Ca2BiO2(AsO4) (Cmc21) / r2SCAN / quadrupole coupling size (Bi): 334 MHz / highest NQR line (Bi): 55.3 MHz / field gradient Vzz (As): 1.35 ×10²¹ V/m² / field gradient's asymmetry (As): 0.33 / quadrupole coupling size (As): 10.2 MHz / highest NQR line (As): 5.18 MHz
wurtz-stannite AgCd$_2$GaS$_4$ / r2SCAN / quadrupole coupling size (Ga): 1.09 MHz / highest NQR line (Ga): 0.621 MHz
RbAuBrCl$_2$ (C2/m) / r2SCAN+rVV10 / quadrupole coupling size (Br): 283 MHz / highest NQR line (Br): 141 MHz / field gradient Vzz (Cl): 26.3 ×10²¹ V/m² / field gradient's asymmetry (Cl): 0.09 / quadrupole coupling size (Cl): 52.0 MHz / highest NQR line (Cl): 26.0 MHz
VNiAs (P$\bar{6}$2m) / r2SCAN / quadrupole coupling size (Ni): 4.68 MHz / highest NQR line (Ni): 2.36 MHz
Cs$_2$SrCd$_2$Te$_4$ (C2/m) / r2SCAN+rVV10 / quadrupole coupling size (Sr): 41.1 MHz / highest NQR line (Sr): 6.84 MHz / field gradient Vzz (Cd): -5.77 ×10²¹ V/m² / field gradient's asymmetry (Cd): 0.35
CsPbScCl$_6$ (P312) / r2SCAN+rVV10 / quadrupole coupling size (Cl): 10.1 MHz / highest NQR line (Cl): 5.35 MHz
LaCrSi (Pnma) / r2SCAN / quadrupole coupling size (Cr): 3.26 MHz / highest NQR line (Cr): 1.80 MHz / field gradient Vzz (Si): 1.52 ×10²¹ V/m² / field gradient's asymmetry (Si): 0.11
K3La2ThS6 (C2/m) / r2SCAN+rVV10 / quadrupole coupling size (Th): 895 MHz / highest NQR line (Th): 261 MHz
YbNiGa (Pnma) / r2SCAN / quadrupole coupling size (Ga): 16.3 MHz / highest NQR line (Ga): 8.79 MHz
trigonal SrGe$_2$ / r2SCAN / quadrupole coupling size (Ge): 32.3 MHz / highest NQR line (Ge): 5.38 MHz
HfCoAs (Pnma) / r2SCAN / quadrupole coupling size (Co): 17.4 MHz / highest NQR line (Co): 3.71 MHz / field gradient Vzz (As): 6.35 ×10²¹ V/m² / field gradient's asymmetry (As): 0.05 / quadrupole coupling size (As): 47.8 MHz / highest NQR line (As): 23.9 MHz
MgAlF5 (P212121) / r2SCAN / quadrupole coupling size (Al): 4.15 MHz / highest NQR line (Al): 1.12 MHz
BiIBr4 (C2/c) / r2SCAN+rVV10 / quadrupole coupling size (I): 2853 MHz / highest NQR line (I): 856 MHz
TaNb2Ga (P4/mmm) / r2SCAN / quadrupole coupling size (Nb): 18.6 MHz / highest NQR line (Nb): 3.11 MHz / field gradient Vzz (Ga): -2.52 ×10²¹ V/m² / field gradient's asymmetry (Ga): 0.00 / quadrupole coupling size (Ga): 10.4 MHz / highest NQR line (Ga): 5.22 MHz
V$_5$Ge$_3$B (P6$_3$/mcm) / r2SCAN / quadrupole coupling size (B): 0.631 MHz / highest NQR line (B): 0.315 MHz
Mo$_2$GaC MAX phase (P6$_3$/mmc) / r2SCAN / quadrupole coupling size (Ga): 50.8 MHz / highest NQR line (Ga): 25.4 MHz / field gradient Vzz (C): 0.11 ×10²¹ V/m² / field gradient's asymmetry (C): 0.00
KNbOBr4 (C2) / r2SCAN+rVV10 / quadrupole coupling size (Nb): 112 MHz / highest NQR line (Nb): 18.7 MHz / field gradient Vzz (O): -1.89 ×10²¹ V/m² / field gradient's asymmetry (O): 0.31 / quadrupole coupling size (O): 1.17 MHz / highest NQR line (O): 0.345 MHz
AgBiSBr$_2$ (Cmcm) / r2SCAN+rVV10 / quadrupole coupling size (Br): 88.1 MHz / highest NQR line (Br): 46.1 MHz
SrNi$_4$As$_3$ (P4/mmm) / r2SCAN / quadrupole coupling size (Ni): 4.77 MHz / highest NQR line (Ni): 2.48 MHz
SrCaMg2F8 (I-4) / r2SCAN / quadrupole coupling size (Ca): 0.378 MHz / highest NQR line (Ca): 0.081 MHz
Ca$_2$PdZn$_7$ (P$\bar{4}$m2) / r2SCAN / quadrupole coupling size (Pd): 16.0 MHz / highest NQR line (Pd): 4.79 MHz
Ca$_2$AlO$_3$Cl (P4/nmm) / r2SCAN+rVV10 / quadrupole coupling size (Cl): 0.671 MHz / highest NQR line (Cl): 0.335 MHz
Ag$_2$RhIn (P4/mmm) / r2SCAN / quadrupole coupling size (In): 187 MHz / highest NQR line (In): 31.2 MHz
Mg$_8$RuZn$_2$ (C2/m) / r2SCAN / quadrupole coupling size (Zn): 9.16 MHz / highest NQR line (Zn): 2.64 MHz
C$_{26}$H$_{14}$Cl$_2$N$_2$O$_4$ (P$\bar{1}$) / r2SCAN+rVV10 / quadrupole coupling size (Cl): 68.1 MHz / highest NQR line (Cl): 34.1 MHz
La$_2$PdGa$_4$Al$_3$ (P$\bar{4}$m2) / r2SCAN / quadrupole coupling size (Pd): 26.0 MHz / highest NQR line (Pd): 7.81 MHz
La$_2$Ir$_3$ZnSn$_4$ (P$\bar{4}$m2) / r2SCAN / quadrupole coupling size (Zn): 2.78 MHz / highest NQR line (Zn): 0.833 MHz
Nb$_3$NiN (Cmcm) / r2SCAN / quadrupole coupling size (N): 0.428 MHz / highest NQR line (N): 0.406 MHz
Na$_2$LiBr$_3$ (Immm) / r2SCAN+rVV10 / quadrupole coupling size (Li): 0.022 MHz / highest NQR line (Li): 0.012 MHz
K$_2$CuCl$_2$F$_2$ (Cmce) / r2SCAN+U / quadrupole coupling size (Cu): 82.5 MHz / highest NQR line (Cu): 44.2 MHz / field gradient Vzz (Cl): 10.5 ×10²¹ V/m² / field gradient's asymmetry (Cl): 0.15 / quadrupole coupling size (Cl): 20.7 MHz / highest NQR line (Cl): 10.4 MHz
MgMn$_6$GaGe$_5$ (Cm) / r2SCAN / quadrupole coupling size (Ga): 6.30 MHz / highest NQR line (Ga): 3.21 MHz
BiMgS$_2$Br (C2/m) / r2SCAN / quadrupole coupling size (Br): 75.1 MHz / highest NQR line (Br): 37.9 MHz